DFT results

Crystal; Symmetry; System; Method; Remark; Result; experiment
delta-MoN; P63mc, No. 186; scandium replacing molybdenum (ScMo) (site 1 of 2), 1 in every 16 substituted; vdW-DF3-opt2; -; density of states within about 0.4 eV of the Fermi level 0.441 states/eV per atom; -
Y4Zr3O12; P-1, No. 2; sulfur replacing oxygen (SO) (site 1 of 6), 1 in every 24 substituted; BLYP; doubtful: it includes the strain energy of another functional's geometry; substitution energy 3.7 eV; -
Sc3NiPtCu3; P-62c, No. 190; -; OFR2; -; density of states within about 0.4 eV of the Fermi level 0.704 states/eV per atom; -
SnS2; Fd-3m, No. 227; tellurium replacing sulfur (TeS), 1 in every 32 substituted; HSE12s; -; "computed widest gap near the Fermi level 1.713 eV; computed gap between filled and empty levels 1.713 eV"; SnS2 (P-3m1): band gap 2.1 eV (n-type)
CaMg2Rh; Cmcm; neutral Ca vacancy, 32-atom cell, from the pure elements; r2SCAN; doubtful; defect formation energy 2.6 eV; -
RuAgCu2; -; (11-20) thin film, thickness ≈ 8 Å; HSE06; doubtful; work function 4.1 eV; -
La2Pd2Au3; C2/m; (001) surface, 6.7 Å film; SOGGA; -; work function 4.6 eV; -
BaGaSbF; P4/nmm, No. 129; (101) surface, d_slab = 8.3 Å; HSE06; doubtful: it includes the strain energy of another functional's geometry; surface energy 0.3 J/m2; -
SrPb3Zr4Se12; Pm, No. 6; -; PBEsol; -; hole mass (harmonic mean over directions) 0.464 m_e; -
CrRu2; Pnma, No. 62; (010) surface, d_slab = 4.0 Å; PBEsol; -; work function 4.8 eV; -
half-Heusler TiPtGe; -; ruthenium replacing titanium (RuTi), 1 in every 8 substituted; r2SCAN; -; "computed widest gap near the Fermi level 0.222 eV; computed gap between filled and empty levels 0.000 eV"; -
LaRuGe; P4/nmm, No. 129; -; PBEsol; -; energy of formation -0.7 eV/atom; -
Pt5Ag; P4/mmm, No. 123; (110) surface, d_slab = 9.8 Å; PBEsol; -; density of states within about 0.2 eV of the Fermi level 1.503 states/eV per atom; -
MgPd4Sb; C2/m; neutral Pd vacancy (next to 3 Mg, 7 Pd and 2 Sb), 36-atom cell; r2SCAN; -; density of states within about 0.4 eV of the Fermi level 0.361 states/eV per atom; -
W3Ir; Pm-3n, No. 223; -; PBEsol; -; "Poisson's ratio (Hill average) 0.312; longitudinal speed of sound in a polycrystal 5.145 km/s; transverse speed of sound in a polycrystal 2.689 km/s; elastic Debye temperature 360.3 K"; -
ThAu2Si2; I4/mmm, No. 139; (100) surface, d_slab = 8.6 Å; PBEsol; -; computed band gap 0.0 eV; -
WInO4; Cmmm, No. 65; -; SevenNet-0 (machine-learned potential); doubtful: it relaxed to a cell whose proportions differ from the given one's by over 8%; "shear modulus (Hill average) 62.98 GPa; Young's modulus (Hill average) 170.1 GPa; Poisson's ratio (Hill average) 0.351; longitudinal speed of sound in a polycrystal 5.883 km/s; transverse speed of sound in a polycrystal 2.822 km/s; elastic Debye temperature 405.0 K"; -
BaPt4Ge12; Im-3; Pd substituting for Pt, 1 in 8; HSE06; -; density of states within about 0.4 eV of the Fermi level 0.409 states/eV per atom; -
BaAu2O2; I41/amd; neutral O interstitial, 30-atom cell; HSE06; -; "computed widest gap near the Fermi level 1.332 eV; computed gap between filled and empty levels 1.332 eV"; -
La2HfRh4Ge3; P-4m2, No. 115; -; r2SCAN; -; density of states within about 0.4 eV of the Fermi level 0.547 states/eV per atom; -
Ag2Al3; R-3m; (10-11) surface, 7.6 Å film; r2SCAN; -; "mean distance to the nearest neighbour 2.679 Å; distance between the film's outermost nuclei 6.638 Å; shortest distance between two atoms 2.631 Å"; -
RbYTlInI6; R3, No. 146; -; LDA; -; energy of formation -1.3 eV/atom; -
BaBiS2F; P4/nmm, No. 129; (100) surface, d_slab = 10.3 Å; PBEsol; -; surface energy 0.5 J/m2; -
V5Mo4Rh; P4/mmm, No. 123; (101) surface, d_slab = 11.9 Å; r²SCAN+rVV10; -; surface energy 3.5 J/m2; -
Na2NiVF7; Imma, No. 74; neutral vacant nickel site (Va_{Ni}), 44-atom host supercell; r2SCAN; not the ground state; "mean outward shift of the defect site's first shell of neighbours 0.127 Å; largest shift of a host atom 0.753 Å"; -
ilmenite CdSnO3; R-3, No. 148; vanadium replacing tin, 1 in every 8 substituted; DD-RSH-CAM; -; "computed gap between filled and empty levels 3.748 eV; net spin moment of the cell 1 μB; largest spin moment on one atom 0.892 μB"; -
Zr3Pd4; R-3, No. 148; zinc replacing palladium (ZnPd) (site 2 of 3), 1 in every 16 substituted; r²SCAN+SOC; doubtful: it includes the strain energy of another functional's geometry; substitution energy 0.9 eV; -
La2Ag3CuSn4; P-4m2, No. 115; neutral vacant tin site (VSn) (site 1 of 3), 30-atom host supercell; PBEsol; -; "mean outward shift of the defect site's first shell of neighbours -0.843 Å; largest shift of a host atom 0.860 Å"; -
Ca4O3F2; C2/m, No. 12; (110) surface, d_slab = 12.6 Å; LDA; -; electron affinity 1.9 eV; -
RuNbO4; P-421m, No. 113; -; r²SCAN+D3(BJ)-ATM; -; energy of formation -2.1 eV/atom; -
V2CrMn; Fm-3m, No. 225; (110) surface, d_slab = 8.1 Å; PBEsol; -; computed band gap 0.0 eV; -
stannite Cu2HgSiTe4; I-42m; Ru substituting for Si, 1 in 5; LDA; doubtful: it includes the strain energy of another functional's geometry; substitution energy 1.2 eV; -